DFT results

DFT-r2SCAN gives a Zn atom (bonded to 4 O; 3.24 Å from the defect) at interstitial H (charge +1; as a hydroxyl; nearest metals In at 2.4 Å, In at 2.6 Å, Ga at 2.9 Å, Ga at 3.0 Å and Zn at 3.2 Å) in low-density amorphous InGaZnO4 (5.24 g/cm³) (remark: not checked against measurements; a learned potential made the glass; without the cell's charged background, about 0.2 eV higher per unit of positive charge; with the core hole its sign may differ) an initial-state Zn 1s binding-energy shift (relative to its element's mean in the defect-free film) of 0.07 eV and an initial-state Zn 1s binding-energy shift (relative to the same atom without the defect) of 0.07 eV.

PBEsol on r2SCAN geometries predicts that Pt diffusing by the vacancy mechanism in orthorhombic Si2Ti (space group Fddd) (substitutional on the Si site, paired with V_Si, lattice parameters a < b < c) (remark: not checked against measurements) has a solute-vacancy binding energy (positive if they attract) of 0.95 eV.

RPBE//rev-vdW-DF2 gives Al(C2H5)3F adsorbed on the Al-terminated Al3Ta(110) surface (remark: the same calculation in rev-vdW-DF2 missed its lab check) a formation energy (against Al(s), CH4(g), HF(g) and H2(g)) of 3.02 eV.

transition-state theory on rev-vdW-DF2//r2SCAN+rVV10 gives the reaction SiMe2(nOct)(NMe2) → C12H28NSi* + H* (by C-H scission; SiMe2(nOct)(NMe2) = (dimethylamino)dimethyl(octyl)silane) on clean W(110) (surface cell area 1.48 nm², p = 10 Pa) (remark: this method missed its lab check on sticking probabilities; crowded by its periodic images) a log10 of the net rate per site in s⁻¹, ignoring competing reactions (150 °C) of 4.2, a log10 of the net rate per site in s⁻¹, ignoring competing reactions (250 °C) of 4.2, a log10 of the net rate per site in s⁻¹, ignoring competing reactions (350 °C) of 4.2 and a log10 of the net rate per site in s⁻¹, ignoring competing reactions (450 °C) of 4.1.

r2SCAN+rVV10 gives SF6 on Si(110) terminated by one H atom per surface Si atom (not dissociated, surface concentration 0.80E14 cm-2) a deformation energy of the surface of 0.00 eV, a deformation energy of the adsorbate of 0.00 eV, an interaction energy of the deformed adsorbate and surface of -0.18 eV and a nonlocal dispersion term of the adsorption energy of -0.14 eV.

RPBE//r2SCAN+rVV10 predicts that the reaction GeH4(g) → GeH3* + H* (dissociative adsorption) at the two atoms of one dimer (bare Ge and bare Ge) on clean Si0.5Ge0.5(001)-(2×1) strained to Si (−2.0%) (slab model with a 2.36 nm² lateral cell) (remark: r2SCAN+rVV10 missed its lab check on barriers; one random arrangement of the alloy) has an activation barrier (from the adsorbed state) of 0.76 eV, a transition-state energy (relative to the separated reactants) of 0.82 eV, a reverse barrier of 1.74 eV and an overall barrier (largest rise from any state to a later one) of 0.82 eV.

ωB97M-V//r2SCAN+rVV10 predicts that the reaction Al* + CH3CN(g) → Al(CH3CN)* at a top Al atom (originally bonded to 5 F) on α-AlF3(01-12) at the pentacoordinated surface site (periodic surface cell, 1.92 nm² in area) (remark: not checked against measurements) has a reaction energy of the ligand's uptake of -1.92 eV.

HSE06 on r2SCAN geometries gives an In atom (bonded to 5 O; to 6 O without the defect; 2.44 Å from the defect) at an O vacancy holding two H (charge +2; as one H on metal and a hydroxyl; the missing O was bonded to 1 In and 3 Zn; nearest metals Zn at 2.0 Å, Zn at 2.3 Å, Zn at 2.4 Å, In at 2.4 Å and Zn at 3.2 Å) in amorphous In-Zn oxide (In:Zn = 1:3) (remark: such values missed their lab check, which had only other elements; a learned potential made the glass) a quadrupole coupling C_Q of ¹¹⁵In of 284 MHz.

harmonic transition-state theory on RPBE//rev-vdW-DF2 gives the step MoCl* + H* ⟶ HCl* + Mo* on the Mo(111) slab (remark: freeing the products takes more than this barrier; the saddle is mainly another motion than the bond's breaking; a reactant or product has no intact minimum) a log10 of the forward rate constant in s⁻¹ (200 °C, per site at unit coverages) of -12.8, a log10 of the forward rate constant in s⁻¹ (300 °C, per site at unit coverages) of -8.0 and a log10 of the forward rate constant in s⁻¹ (400 °C, per site at unit coverages) of -4.7.

rev-vdW-DF2 predicts that the Pt_Si defect 0.6 Å beneath the Ni-terminated (100) surface of δ-Ni2Si (shortest axis b, longest axis c) (remark: this method missed its lab check on pure metals; the clean slab may be magnetic) has a substitution energy (Pt taken from solid Pt, Si returned to solid Si) of 1.95 eV.

r2SCAN ΔSCF predicts that a Zr atom (bonded to 5 O at 2.01 to 2.46 Å and 1 Pt at 2.67 Å; 2.5 Å into the amorphous ZrO2 from the electrode's outer plane) in a stack of Pt/a-ZrO2/Pt junction with (111)-oriented electrodes (remark: atoms' shifts narrowly missed their lab check; one small model of the interface; the shift's zero is unsure by a few tenths of an eV) has a core-level Zr 3d binding-energy shift (relative to the mean line 3 to 5.5 Å from the metal in the amorphous ZrO2) of -0.13 eV.

DFT (LDA) predicts that Sn-doped, O-deficient polar orthorhombic Pca2_1 HfO2 with Sn on 3.12% of cation sites and uncompensated vacancies on 3.12% of O sites (σ = 0, Hf31SnO62 SQS (one configuration), homogeneous P reversal through P4_2/nmc) (remark: the same calculation in r2SCAN+rVV10 missed its lab check; real films switch at far lower fields) has an intrinsic coercive field from the path's steepest slope (forward) of 14.4 MV/cm and an intrinsic coercive field from the path's steepest slope (backward) of 14.2 MV/cm.

DFT-PBEsol predicts that Zn-Nb co-doped wurtzite GaN with 8.33% Zn and 4.17% Nb on the cation sites (zero stress, single Ga42Zn4Nb2N48 SQS, homogeneous polarization switching via the nonpolar h-BN-like phase) (remark: not checked against measurements) has a switching barrier of 391.8 meV per formula unit, an energy of the reversed state relative to the start, with the dopants left in place of 2.4 meV per formula unit and a spontaneous polarization (half the charge switched along c) of 131.8 μC/cm².

ωB97M-V//ωB97X-D3(BJ) predicts that the gas-phase dissociation Mo(NtBu)Cl2⁻ → Mo(NtBu)Cl⁻ + Cl (remark: not checked against measurements; a ground state's spin is unsure) has a dissociation energy at 0 K of 4.45 eV.

r2SCAN ΔSCF predicts that Al-site Hg in α-Al2O3 (charge -1, atom: O with 3 Al at 1.80 to 1.91 Å, 2.5 Å from the defect) (remark: such values missed their lab check) has a core-level O 1s binding-energy shift (relative to the perfect crystal) of -1.20 eV, an initial-state part of the O 1s shift (relative to the perfect crystal) of -1.05 eV and a final-state (screening) part of the O 1s shift (relative to the perfect crystal) of -0.15 eV.

ωB97M-V//PBE0-D3(BJ) gives the gas-phase reaction TaF5(NH3) → TaF5 + NH3 (remark: not checked against measurements) a bond dissociation enthalpy at 298 K of 128.6 kJ/mol, a Gibbs energy of reaction at 298 K and 1 bar of 87 kJ/mol, a Gibbs energy of reaction at 500 K and 1 bar of 58 kJ/mol and a Gibbs energy of reaction at 700 K and 1 bar of 30 kJ/mol.

scalar-relativistic CCSD(T) gives an isolated neutral Ag–Sn atom pair (lowest electronic state obtained, classical binary collision, repulsive part of the potential only, energy in the centre-of-mass frame) (remark: not checked against measurements) a momentum-transfer cross section (at 100 eV) of 5.38 Å² and a momentum-transfer cross section (at 300 eV) of 3.53 Å².

HISS predicts that a N interstitial defect in m-HfO2 (N↑ − N↓ equivalent to 0 μB at q = +3 and 1 μB at q = +2) (remark: such values missed their lab check) has a vertical emission energy if radiative (electron capture at charge +3) of 3.75 eV.

ωB97M-V//ωB97X-D3(BJ) predicts that the gas-phase dissociative ionization e⁻ + Si(SiMe3)Cl3 → Si(SiMe3)Cl2 + Cl⁺ + 2 e⁻ (remark: not checked against measurements) has a thermochemical threshold energy at 0 K of 17.66 eV.

harmonic transition-state theory on RPBE//rev-vdW-DF2 predicts that the elementary step AlBr2* + * → AlBr* + Br* on Al3Ti(110) with Al termination has a log10 of the forward rate constant in s⁻¹ (200 °C) of 9.4, a log10 of the forward rate constant in s⁻¹ (300 °C) of 10.0, a log10 of the forward rate constant in s⁻¹ (400 °C) of 10.4 and a log10 of the backward rate constant in s⁻¹ (300 °C, per site at unit coverages) of 11.8.

ωB97M-V without VV10//ωB97X-D3(BJ) gives gaseous [LiH]2 (name: lithium hydride dimer) a dipole moment of 0.02 D.

CCSD(T)//ωB97X-D3(BJ) predicts that the gas-phase dissociative ionization e⁻ + Ni(CO)(CNMe) → Ni(CO) + CNMe⁺ + 2 e⁻ (CNMe: methyl isocyanide) (remark: not checked against measurements; some of this molecule's thresholds have a large triples correction) has a thermochemical threshold energy at 0 K of 13.41 eV.

PBE0-D3(BJ)//ωB97X-D3(BJ) predicts that the gas-phase ion-pair formation e⁻ + HfCpBr → HfCp⁺ + Br⁻ + e⁻ (remark: not checked against measurements; a ground state's spin is unsure) has a thermochemical threshold energy at 0 K of 7.46 eV.

DFT-r2SCAN predicts that an O atom (bonded to 3 Ga at 1.88 to 1.94 Å) in amorphous Ga2O3 (a-Ga2O3) (pristine, quenched model 2) (remark: such values missed their lab check; a learned potential made the glass) has a quadrupole coupling C_Q of ¹⁷O of 5.46 MHz and a field-gradient asymmetry η of 0.52.